formula & symmetry & system & functional & remark & result \\
\hline
tetragonal Na$_{4}$PtO$_{4}$ & No. 87 & - & GGA-PBEsol & - & ΔH$_{f}$ -1.2 eV per atom \\
tetragonal VGeO$_{4}$ & No. 109 & - & CHGNet 0.3.0 (machine-learned potential) & - & mean atomic volume 10 Å3/atom \\
monoclinic Mg$_{7}$In$_{2}$Ga$_{2}$(1 0 0) & No. 12 & d$_{slab}$ = 10.3 Å & PET-OMat-S (machine-learned potential) & - & E$_{surf}$ 0.6 J/m2 \\
trigonal ZrPt$_{2}$S$_{2}$Te$_{4}$ & No. 156 & point defect v$_{S}$ (q = 0) (site 2 of 2), 36 atoms per supercell & MS0 & - & near-Fermi-level density of states (DOS, window half-width ≈ 0.4 eV) 0.347 states/eV per atom \\
Pt$_{4}$S$_{3}$Se$_{5}$ & - & point defect N$_{Se}$ (site 4 of 5) in a sheet, N doping level: 10% & GGA-PBEsol & - & near-Fermi-level density of states (DOS, window half-width ≈ 0.4 eV) 0.129 states/eV per atom \\
rhombohedral IrPd$_{2}$Sn$_{4}$(11$\bar{2}$0) & No. 166 & d$_{slab}$ = 10.5 Å & GGA-PBEsol & - & near-Fermi-level density of states (DOS, window half-width ≈ 0.2 eV) 0.464 states/eV per atom \\
tetragonal CuGaSnSe$_{4}$ & No. 82 & point defect Ga$_{Sn}$ (q = 0), 35-atom cell, μ$_{i}$ = μ$_{i}$(pure element) & PET-OMAD-S (machine-learned potential) & - & ΔE$_{f}$ -0.4 eV \\
tetragonal LaZrGe & No. 129 & point defect v$_{Zr}$ (q = 0), 24 atoms per supercell & r²SCAN & - & mean radial shift ⟨Δr⟩ of the defect's first neighbours (negative if inward) -0.095 Å; largest displacement magnitude among host-lattice atoms 0.377 Å \\
orthorhombic CsK$_{2}$Au$_{2}$(1 0 0) & No. 36 & d$_{slab}$ = 7.7 Å & r2SCAN+SOC & - & WF 1.9 eV \\
trigonal Ni$_{2}$AgAl$_{3}$ & No. 156 & point defect v$_{Al}$ (q = 0) (site 2 of 3), 24-atom cell, μ$_{i}$ = μ$_{i}$(pure element) & GGA-PBEsol & - & ΔE$_{f}$ 1.9 eV \\
VZn3Ga3 & R-3m & Li substituting for Zn, 1 in 12 & HISS+SOC & - & near-Fermi-level density of states (DOS, window half-width ≈ 0.4 eV) 0.208 states/eV per atom \\
cubic Ti$_{3}$In(1 1 0) & No. 225 & d$_{slab}$ = 4.6 Å & r²SCAN & doubtful: the cells may differ in a second way, such as a distortion that only some of them made, so their differences needn't come from the stated change & E$_{surf}$ 1.6 J/m2 \\